crystal & symmetry & system & theory & remark & maximum zone-center phonon frequency (no LO-TO splitting) [cm^-1] \\
\hline
rhombohedral In$_{3}$Ga$_{2}$P$_{4}$Sb & #160 & (0001) biaxial strain, ε = +0.8% & r2SCAN meta-GGA & without LO-TO splitting & 356 \\